Simulation summary

compound, system, method, remark, mixing enthalpy ΔH_mix with respect to SnGePI and SnGePBr in the same 2D structure [meV atom⁻¹]
ordered SnGePI₀.₅Br₀.₅, freestanding sheet, HSEsol, doubtful: it includes the strain energy of another functional's geometry, 1.277